First-principles data

## ZnCd5STe5 [P3m1, trigonal]
TM results
theoretical band gap: 0.54 eV

## CoRuBaAs2 [I-4m2, tetragonal]
PBEsol results
remark: without LO-TO splitting
top optical phonon: 306 cm⁻¹

## C54 titanium digermanide, -0.5% uniaxial strain along [001]
PBEsol results
density of states within about 0.2 eV of the Fermi level: 0.354 states/eV per atom
energy relative to the unstrained cell: 0.294 meV/atom
uniaxial stress, positive in tension: -1.423 GPa

## beta-strontium bromide
HSE06 results
lowest optical phonon at the zone centre (negative if imaginary): 99.99 cm⁻¹

## La4Sc2O9 [P-3m1]
HSE06 results
volume: 14.6 Å³ per atom

## CsN3 [P4/mmm]
PET-OMat-S (machine-learned potential) results
energy of formation: -0.23 eV per atom
lab value: CsN3 (I4/mcm): formation enthalpy -9.92 kJ/mol

## PbCaS2 [R-3m]
PBEsol results
energy of formation: -1.37 eV per atom

## Ni3Ba [R-3m, rhombohedral], +2% uniaxial strain along [0001]
PBEsol results
density of states within about 0.2 eV of the Fermi level: 0.950 states/eV per atom
mean Fermi velocity: 2.706 10⁵ m/s
energy relative to the unstrained cell: 2.897 meV/atom
uniaxial stress, positive in tension: 2.449 GPa

## CaInVF6 [P312], -0.75% uniaxial strain along [0001]
r2SCAN results
lowest optical phonon at the zone centre (negative if imaginary): 48.61 cm⁻¹

## Ti2RhSi2 [P4/mbm]
PBEsol results
lowest optical phonon at the zone centre (negative if imaginary): 111.7 cm⁻¹

## RbNaZnS2 [C2/c], +1.8% shear strain between [010] and [100]
r2SCAN results
static permittivity: 9.5

## AuTi4AsC2 [P-6m2, hexagonal]
r2SCAN+rVV10 results
remark: doubtful: it includes the strain energy of another functional's geometry
energy of formation: -0.91 eV per atom

## Ir2AuZn4 [Cmmm]
r2SCAN results
lattice constant a: 5.912 Å
lattice constant b: 8.575 Å
lattice constant c: 4.233 Å
density: 13.04 g/cm³
mean distance to the nearest neighbour: 2.562 Å

## In3Te4 [R-3m, rhombohedral], -1.5% uniaxial strain along [1-100]
r2SCAN+D3(BJ) results
theoretical band gap: 0.00 eV

## AuK3Se2 [R-3c, rhombohedral]
PBEsol results
remark: without LO-TO splitting
top optical phonon: 241 cm⁻¹

## CuBaO4 [P-1, triclinic]
PBEsol results
volume: 14.1 Å³ per atom

## SnInI3 [C2/m, monoclinic]
PBEsol results
remark: doubtful
static permittivity: 27.6

## BaS3 [Aea2], -1.2% uniaxial strain along [010]
PBEsol results
remark: without LO-TO splitting
top optical phonon: 470 cm⁻¹

## mercury(II) metavanadate (HgV2O6) [Amm2, orthorhombic]
B3LYP results
theoretical band gap: 3.09 eV

## AlIn2As2Sb [I-4m2, tetragonal], at 4.5 GPa
r2SCAN results
theoretical band gap: 0.81 eV

## InPd3Mg4 [P4/mmm, tetragonal]
HSE06 results
bulk modulus: 80 GPa

## Y3InS6 [R3]
r2SCAN results
hole mass (harmonic mean over directions): 0.779 m_e

## ordered Mg0.5Hg0.5S [R-3m, rhombohedral]
PET-MAD-S 1.6+D3(BJ) (machine-learned potential) results
remark: without LO-TO splitting
top optical phonon: 398 cm⁻¹

## Ir2LaBaGe6 [Amm2, orthorhombic]
PBEsol results
energy of formation: -0.68 eV per atom